Simulation summary

Ba2NO3Ta (Cmcm) by r2SCAN (remark: without LO-TO splitting) → top zone-centre optical mode 929 cm⁻¹
CaCu2SiSe4 (I-42m), on the lattice of CaCu2SiS4 by SevenNet-0 (machine-learned potential) (remark: without LO-TO splitting) → top zone-centre optical mode 456 cm⁻¹
SrCa2P2 (P-3m1) by r2SCAN → electron band mass 0.74 m_0
LiSePS (Pm) by r2SCAN → formation enthalpy -0.7 eV atom⁻¹
Cs2RbTlCl4 (I4/mmm) by PBEsol+D3(BJ) → calculated minimum vertical band gap 3.840 eV
GeS2 (I-42d), +1.2% equibiaxial strain in (110) by HSE06 → lattice parameter along the a axis 5.735 angstrom, lattice parameter c 9.121 angstrom, density 3.028 g/cm^3, mean distance to the closest neighbouring atom 2.228 angstrom, shortest Ge nearest-neighbour distance 2.228 angstrom, maximum first-shell Ge–neighbour separation r_max 2.229 angstrom; vs experiment: unstrained GeS2 (II, I-42d): a = 5.48, c = 9.14 Å; unstrained GeS2 (orthorhombic, Fdd2): density 2.94 g/cm³ (single crystal)
Ag2CuLu3O6 (C2/m) by SevenNet-0 (machine-learned potential) → speed of sound (shear waves, polycrystal) 1.907 km s⁻¹, elastic Debye temperature θD 257.3 K
CdSe4Zn3 (P-43m) by PBEsol → formation enthalpy -0.6 eV atom⁻¹